At the r²SCAN level, Ca₃RhIn₃Sn₂ intermetallic in P-62m shows a wavelength of the dip in reflectivity of 440 nm and a R at the reflectance dip of 45 %.
According to r²SCAN, Mg₈PtAu₂ intermetallic in C2/m has a wavelength of the dip in reflectivity of 660 nm and a R at the reflectance dip of 68 %.
According to r²SCAN, NbCrPt₂ intermetallic in P4/mmm has a wavelength of the dip in reflectivity of 720 nm and a R at the reflectance dip of 53 %.
At the r²SCAN level, MnFeIrGa in F-43m shows a wavelength of the dip in reflectivity of 510 nm and a R at the reflectance dip of 48 %.
According to r²SCAN, Mg2ZrZn4 in Immm has a wavelength of the dip in reflectivity of 510 nm and a R at the reflectance dip of 57 %.
At the r²SCAN level, the scandium magnesium zirconium carbide ScMgZr₂C in P4/mmm shows a wavelength of the dip in reflectivity of 410 nm and a R at the reflectance dip of 42 %.
According to r²SCAN, the niobium rhodium telluride Nb₂RhTe₄ in C2/m has a wavelength of the dip in reflectivity of 650 nm and a R at the reflectance dip of 43 %.
At the r²SCAN level, Sr3La2N4 in C2/m shows a wavelength of the dip in reflectivity of 740 nm and a R at the reflectance dip of 23 %.
At the r²SCAN level, the calcium palladium germanide Ca₃Pd₂Ge₃ in Cmcm shows a wavelength of the dip in reflectivity of 700 nm and a R at the reflectance dip of 40 %.
At the r²SCAN level, the scandium indium oxide Sc₂InO in Cmcm shows a wavelength of the dip in reflectivity of 420 nm and a R at the reflectance dip of 44 %.
According to r2SCAN+rVV10, the calcium lanthanum antimonide CaLa₃Sb₄ in Pm-3m has a wavelength of the dip in reflectivity of 600 nm and a R at the reflectance dip of 29 %.
At the r²SCAN level, Sc4CuAu2Ga in R-3m shows a wavelength of the dip in reflectivity of 670 nm and a R at the reflectance dip of 37 %.
According to r²SCAN, La₃CuAg₂ intermetallic in P4/mmm has a wavelength of the dip in reflectivity of 570 nm and a R at the reflectance dip of 48 %.
According to r²SCAN, CaIn₃ intermetallic in P6₃/mmc has a wavelength of the dip in reflectivity of 390 nm and a R at the reflectance dip of 65 %.
According to r²SCAN, the copper tin oxide Cu₃Sn₄O₁₂ in Im-3 has a wavelength of the dip in reflectivity of 410 nm and a R at the reflectance dip of 16 %.
At the r²SCAN level, the calcium lanthanum iridium germanide CaLaIrGe₂ in C2/m shows a wavelength of the dip in reflectivity of 570 nm and a R at the reflectance dip of 40 %.